transition-state theory on r²SCAN+rVV10 gives the reaction Al-O + NH3 → Al-NH2 + H-O of one molecule with one Al-O bond in Al2O3 (amorphous) (single 1.83 Å bond picked for low TS energy, attacked Al 5-fold coordinated by O, leaving O 3-fold coordinated by Al with its other bonds at 118° and 148° to this one) (remark: not checked against measurements; a learned potential made the glass; other bonds change too; the search is unsure in glasses with a metal; includes a lasting rearrangement of the glass; no tunnelling or back reaction) a base-10 logarithm of the per-bond reaction rate in s⁻¹ under equilibrium with the gas phase (p = 1 bar, T = 400 °C) of 1.5 and a base-10 logarithm of the per-bond reaction rate in s⁻¹ under equilibrium with the gas phase (p = 1 bar, T = 900 °C) of 2.9.